First-principles data

crystal  case  method  remark  energy relative to the mean of the two neighbouring charge states (positive if this form is never stable) [eV]
amorphous Ga-Zn oxide (Ga:Zn = 1:1)  O vacancy (charge +1; the missing O was bonded to 1 Ga and 2 Zn; nearest metals Ga at 1.7 Å, Zn at 2.0 Å, Zn at 2.1 Å, Zn at 2.9 Å and Zn at 3.8 Å)  HSE06  not checked against measurements; a learned potential made the glass  1.41
underdense amorphous InGaZnO4 of density 5.53 g/cm³  O vacancy holding two H (charge +1; as two H on metals; the missing O was bonded to 1 Ga and 2 Zn; nearest metals Zn at 1.8 Å, Ga at 2.2 Å, Zn at 2.5 Å, Zn at 3.3 Å and Ga at 3.7 Å)  HSE06  not checked against measurements; a learned potential made the glass; the structure isn't a minimum in HSE06  2.49